gaseous GaMe2(hmds)⁺, doublet, cation of: (bis(trimethylsilyl)amido)dimethylgallium | ωB97X-D3(BJ) | Ga-C distance (center to ligand): 1.942 Å | Ga-N distance: 1.958 Å | C-Ga-C angle: 138 degrees | smallest C-Ga-N angle: 110 degrees | largest C-Ga-N angle: 111 degrees
the reactant complex of the gas-phase protolysis Ga(C2H5)2(OH) + H2O → Ga(C2H5)(OH)2 + C2H6, singlet | ωB97X-D3(BJ) | Ga-C distance (bond that the reaction breaks): 1.97 Å | Ga-C Mayer bond order (bond that the reaction breaks): 1.00 | H-O distance (bond that the reaction breaks): 0.97 Å | H-O Mayer bond order (bond that the reaction breaks): 0.96 | Ga-O distance (bond that the reaction forms): 2.21 Å | Ga-O Mayer bond order (bond that the reaction forms): 0.34